{"compound": "AgZnIn2", "space_group": "Amm2", "method": "DFT-r2SCAN", "average Bader charge of Ag [e]": -0.48, "average Bader charge of Zn [e]": -0.08, "average Bader charge of In [e]": 0.28}
{"compound": "monoclinic Ba8PdAg2", "space_group": "C2/m", "method": "DFT-r2SCAN", "remark": "metallic, and in good metals electrons carry most of the heat", "bulk/shear modulus ratio": 2.38, "longitudinal elastic wave velocity (vl) [km/s]": 2.21, "shear sound velocity [km/s]": 1.15, "mean sound velocity vm [km/s]": 1.28, "Debye temperature [K]": 103, "minimum lattice thermal conductivity [W/m-K]": 0.18}
{"compound": "hexagonal LaY2Ga6", "space_group": "P6/mmm", "method": "DFT-r2SCAN", "shear modulus [GPa]": 61.1, "elastic modulus (E) [GPa]": 146, "lateral contraction ratio ν": 0.19, "density [g/cc]": 6.20, "bulk modulus (K) [GPa]": 76.8, "universal anisotropy factor AU": 0.14}
{"compound": "cubic CaAgAu4", "space_group": "F-43m", "method": "DFT-r2SCAN", "L* value": 79, "CIELAB red-green coordinate a*": 6, "colour coordinate b*": -4, "CIELAB chroma C*": 7}
{"compound": "monoclinic AgSn2SbTe4", "space_group": "P2/m", "method": "DFT-HSE06", "calculated band gap including spin-orbit coupling [eV]": 0.00}
{"compound": "Zn3Al2S6", "space_group": "R3", "method": "r2SCAN shifted to the HSE06 gap", "photon energy at which the direct absorption coefficient reaches 1 μm⁻¹ [eV]": 3.97, "calculated optical absorption onset relative to Eg [eV]": 0.20, "photon energy at which the direct absorption coefficient reaches 10 μm⁻¹ [eV]": 4.88, "α at 589 nm (direct transitions only) [per μm]": 0.00, "ideal PCE at 0.5 μm absorber thickness (direct transitions only) [%]": 0.1}
{"compound": "La8CoPd2", "space_group": "C2/m", "method": "DFT-r2SCAN", "plasma energy [eV]": 2.07, "RMS Fermi velocity [×10⁵ m/s]": 2.54, "interconnect figure of merit ρλ [×10⁻¹⁶ Ω m²]": 31.2, "lowest Drude plasma frequency [eV]": 1.81, "largest intraband plasma frequency [eV]": 2.36, "electrical resistivity times electron mean free path (ρ·λ) for transport along the best axis [×10⁻¹⁶ Ω m²]": 24.7}
{"compound": "orthorhombic Cs2Li3FeO4", "space_group": "Ibam", "method": "DFT-HSE06", "maximum absolute site-projected moment within Fe spheres [μB]": 3.74, "maximum absolute site-projected moment within O spheres [μB]": 0.19}
{"compound": "monoclinic C10H10ClNO3", "space_group": "P21", "method": "r2SCAN with spin–orbit coupling", "r2SCAN band gap with spin-orbit coupling [eV]": 3.68}
{"compound": "monoclinic Li3Mg2ReO6", "space_group": "C2/m", "method": "DFT-r2SCAN", "magnitude of ms(Re) with SOC [μB]": 0.89}
{"compound": "La2YRh4Ga3", "space_group": "P-4m2", "method": "DFT-r2SCAN", "electronic density of states at the Fermi level N(EF) [per eV per atom]": 0.64}
{"compound": "La2Rh3As", "space_group": "R-3m", "method": "DFT-r2SCAN", "ΔEf [eV per atom]": -0.91}
{"compound": "BaFe2CmO5", "space_group": "P4/mmm", "method": "r2SCAN+U shifted to the HSE06 gap", "photon energy at which the direct absorption coefficient reaches 10 μm⁻¹ [eV]": 1.57, "ideal PCE at 0.5 μm absorber thickness (direct transitions only) [%]": 29.3}
{"compound": "tetragonal HfNbCu", "space_group": "P4/nmm", "method": "DFT-r2SCAN", "mean ε2 over 800–2500 nm (interband only, no Drude term)": 28}
{"compound": "tetragonal Ni6GeSb", "space_group": "P4/mmm", "method": "DFT-r2SCAN", "3d-projected local density of states at the Fermi level per eV per nickel atom": 0.48, "4s-projected local density of states at the Fermi level per eV per germanium atom": 0.007, "4p-projected local density of states at the Fermi level per eV per germanium atom": 0.24, "5s-projected local density of states at the Fermi level per eV per antimony atom": 0.009, "5p-projected local density of states at the Fermi level per eV per antimony atom": 0.36}
{"compound": "orthorhombic Y3SnSe2", "space_group": "Immm", "method": "r2SCAN+rVV10", "mean Y Bader volume [Å3]": 16.5, "mean Sn Bader volume [Å3]": 40.0, "mean Se Bader volume [Å3]": 32.9}